EtOH adsorbed on α-cristobalite SiO2(101) with 4.9 F per nm², molecularly adsorbed at 0.61 per nm² / r2SCAN+rVV10 / shortest O-H···O hydrogen bond length, from the adsorbate's H to the acceptor 2.29 Å / largest Δr(C–O) upon adsorption 0.010 Å
tBuNHNH2 adsorbed on hydroxylated α-Al2O3(0001), with 15.3 bridging OH per nm², coverage 0.73 per nm², intact / r2SCAN+rVV10 / min. d(H···N), H-bond with surface O-H as the donor 1.85 Å / largest Δr(N–H) upon adsorption 0.013 Å